Simulation summary

Si dangling bond (backed by two Ge and one O) with added CH3 near the interface of HfO2/SiO2 on Si0.75Ge0.25(001) strained to Si, 0.4 Å into Si₀.₇₅Ge₀.₂₅ from interface 4, bottom Si₀.₇₅Ge₀.₂₅ (001) face / SiO₂ | HISS (remark: one site in one model; the site was built around H, so may be tight; a lower structure may be missing; not checked against measurements) | passivation reaction energy (negative if exothermic) exchanging atoms with graphite and H2 molecules (Fermi level at mid-gap of Si0.75Ge0.25) -2.51 eV | passivation reaction energy (negative if exothermic) from CH4, releasing 1/2 H2 (Fermi level at mid-gap of Si0.75Ge0.25) -1.06 eV